Simulation summary

When B on Ge's site next to Bi on Ge's site in diamond-cubic Ge (space group Fd-3m) (at the measured lattice, charge 0, atom: B with 3 Ge at 2.13 Å and 1 Bi at 2.41 Å, part of the defect) is calculated with r2SCAN ΔSCF (remark: such values missed their lab check, which had only other elements; one k-point can split like atoms by about 0.3 eV), the ΔE<sub>B</sub>(B 1s) relative to B_Ge (q = -1) is 0.41 eV, the initial-state term of ΔE<sub>B</sub>(B 1s) (reference: B on the Ge site, defect charge -1) is 0.49 eV and the core-hole screening contribution to the B 1s binding-energy shift with respect to substitutional B_Ge with charge -1 is -0.08 eV.